DFT results

NbMn₃ (R3̄m)
functional: r2SCAN
number of 4d electrons per niobium atom in filled states: 4.4
occupied Nb 4d band centre relative to EF: -2.03 eV
number of 3d electrons per manganese atom in filled states: 5.7
occupied Mn 3d band centre relative to EF: -2.97 eV

CsRb2GaO3 (C2/m)
functional: r2SCAN
number of 4p electrons per gallium atom in filled states: 0.8
VBM-referenced center of mass of the occupied Ga 4p partial DOS: -2.11 eV
number of 2p electrons per oxygen atom in filled states: 5.2
VBM-referenced center of mass of the occupied O 2p partial DOS: -0.96 eV

HfFeGe2 (Pbam)
functional: r2SCAN
number of 4p electrons per germanium atom in filled states: 2.9
occupied Ge 4p band centre relative to EF: -3.87 eV

TiNb3Sn2B2 (P3m1)
functional: r2SCAN
number of 5p electrons per tin atom in filled states: 2.7
occupied Sn 5p band centre relative to EF: -3.39 eV
number of 2p electrons per boron atom in filled states: 2.5
occupied B 2p band centre relative to EF: -2.91 eV

La₅CoIn₂ (Pbam)
functional: r2SCAN
number of 5d electrons per lanthanum atom in filled states: 2.2
occupied La 5d band centre relative to EF: -1.31 eV
number of 4f electrons per lanthanum atom in filled states: 0.1
occupied La 4f band centre relative to EF: -1.07 eV
number of 3d electrons per cobalt atom in filled states: 7.9
occupied Co 3d band centre relative to EF: -1.76 eV

ScRhPdAl (F4̄3m)
functional: r2SCAN
number of 3d electrons per scandium atom in filled states: 1.8
occupied Sc 3d band centre relative to EF: -2.97 eV
number of 4d electrons per rhodium atom in filled states: 8.5
occupied Rh 4d band centre relative to EF: -2.85 eV
number of 4d electrons per palladium atom in filled states: 9.3
occupied Pd 4d band centre relative to EF: -4.02 eV

LaFeSb₂ (Pmma)
functional: r2SCAN
number of 5d electrons per lanthanum atom in filled states: 2.2
occupied La 5d band centre relative to EF: -2.81 eV
number of 4f electrons per lanthanum atom in filled states: 0.2
occupied La 4f band centre relative to EF: -1.79 eV
number of 3d electrons per iron atom in filled states: 6.7
occupied Fe 3d band centre relative to EF: -3.06 eV

TaPt5 (Cmmm)
functional: r2SCAN
number of 5d electrons per tantalum atom in filled states: 3.7
occupied Ta 5d band centre relative to EF: -4.20 eV
number of 5d electrons per platinum atom in filled states: 8.9
occupied Pt 5d band centre relative to EF: -3.77 eV

Zr5Mn (C2/m)
functional: r2SCAN
number of 4d electrons per zirconium atom in filled states: 3.2
occupied Zr 4d band centre relative to EF: -1.41 eV
number of 3d electrons per manganese atom in filled states: 5.6
occupied Mn 3d band centre relative to EF: -2.76 eV

Y₄RuAu₃ (P4/mmm)
functional: r2SCAN
number of 4d electrons per yttrium atom in filled states: 2.1
occupied Y 4d band centre relative to EF: -2.46 eV
number of 4d electrons per ruthenium atom in filled states: 7.5
occupied Ru 4d band centre relative to EF: -1.76 eV
number of 5d electrons per gold atom in filled states: 9.6
occupied Au 5d band centre relative to EF: -5.11 eV

Pt₇Cu₄ (P1)
functional: r2SCAN
number of 5d electrons per platinum atom in filled states: 9.0
occupied Pt 5d band centre relative to EF: -3.35 eV
number of 3d electrons per copper atom in filled states: 9.7
occupied Cu 3d band centre relative to EF: -2.38 eV

NaTlSnF6 (P312)
functional: r2SCAN
number of 5p electrons per tin atom in filled states: 0.7
VBM-referenced center of mass of the occupied Sn 5p partial DOS: -4.16 eV
number of 2p electrons per fluorine atom in filled states: 5.6
VBM-referenced center of mass of the occupied F 2p partial DOS: -2.71 eV

Na₂CoTe₂F (P3̄m1)
functional: r2SCAN
number of 2p electrons per fluorine atom in filled states: 5.8
occupied F 2p band centre relative to EF: -6.35 eV

Bi₄SiTe₇ (P3̄m1)
functional: r2SCAN+rVV10
number of 6s electrons per bismuth atom in filled states: 2.0
VBM-referenced center of mass of the occupied Bi 6s partial DOS: -10.95 eV
number of 6p electrons per bismuth atom in filled states: 2.6
number of 3p electrons per silicon atom in filled states: 2.2
number of 5s electrons per tellurium atom in filled states: 1.9
VBM-referenced center of mass of the occupied Te 5s partial DOS: -10.95 eV

Tl₂Ni₃PtSe₆ (P3̄m1)
functional: r2SCAN
number of 6s electrons per thallium atom in filled states: 1.9
VBM-referenced center of mass of the occupied Tl 6s partial DOS: -5.33 eV
number of 6p electrons per thallium atom in filled states: 1.1
number of 3d electrons per nickel atom in filled states: 8.7
VBM-referenced center of mass of the occupied Ni 3d partial DOS: -1.78 eV
number of 5d electrons per platinum atom in filled states: 8.5

Ti₆AlSb (Amm2)
functional: r2SCAN
number of 5p electrons per antimony atom in filled states: 3.8
occupied Sb 5p band centre relative to EF: -4.17 eV

C5H6O4Zn (P2/c)
functional: r2SCAN+rVV10
number of 2p electrons per oxygen atom in filled states: 4.8
VBM-referenced center of mass of the occupied O 2p partial DOS: -3.03 eV

Sr2Pt3AgGa4 (P-4m2)
functional: r2SCAN
number of 5d electrons per platinum atom in filled states: 9.1
occupied Pt 5d band centre relative to EF: -3.43 eV
number of 4d electrons per silver atom in filled states: 9.7
occupied Ag 4d band centre relative to EF: -5.52 eV
number of 4s electrons per gallium atom in filled states: 1.4
occupied Ga 4s band centre relative to EF: -6.58 eV

CsRbAgAs (P2₁/m)
functional: r2SCAN+rVV10
number of 4s electrons per arsenic atom in filled states: 1.8
VBM-referenced center of mass of the occupied As 4s partial DOS: -9.50 eV
number of 4p electrons per arsenic atom in filled states: 4.6
VBM-referenced center of mass of the occupied As 4p partial DOS: -1.01 eV

Sr₂Pd₄CuP₃ (P4̄m2)
functional: r2SCAN
number of 4d electrons per palladium atom in filled states: 9.3
occupied Pd 4d band centre relative to EF: -3.57 eV
number of 3d electrons per copper atom in filled states: 9.8
occupied Cu 3d band centre relative to EF: -2.55 eV
number of 3p electrons per phosphorus atom in filled states: 4.0
occupied P 3p band centre relative to EF: -3.76 eV

FeIr₃ (Pm3̄m)
functional: r2SCAN
number of 3d electrons per iron atom in filled states: 6.5
occupied Fe 3d band centre relative to EF: -3.63 eV
number of 5d electrons per iridium atom in filled states: 7.9
occupied Ir 5d band centre relative to EF: -3.54 eV

NiP₂TeO₈ (P2₁/m)
functional: r2SCAN+U
number of 3d electrons per nickel atom in filled states: 8.1
VBM-referenced center of mass of the occupied Ni 3d partial DOS: -2.48 eV
number of 3p electrons per phosphorus atom in filled states: 1.1
VBM-referenced center of mass of the occupied P 3p partial DOS: -5.27 eV
number of 5s electrons per tellurium atom in filled states: 1.6
VBM-referenced center of mass of the occupied Te 5s partial DOS: -8.61 eV

Mg₄In (I4/m)
functional: r2SCAN
number of 5s electrons per indium atom in filled states: 1.7
occupied In 5s band centre relative to EF: -5.66 eV
number of 5p electrons per indium atom in filled states: 3.6
occupied In 5p band centre relative to EF: -2.65 eV

Nb3Al3N (Fd-3m)
functional: r2SCAN
number of 4d electrons per niobium atom in filled states: 4.1
occupied Nb 4d band centre relative to EF: -2.63 eV
number of 3p electrons per aluminum atom in filled states: 2.2
occupied Al 3p band centre relative to EF: -4.00 eV
number of 2p electrons per nitrogen atom in filled states: 4.0
occupied N 2p band centre relative to EF: -5.44 eV